Calculated properties

Task: estimate the optPBE-vdW result for CoP2O6 (cobalt metaphosphate) (P-31m) (remark: not the ground state; doubtful).
Answer: hole mass (harmonic mean over directions) 6.419 m_e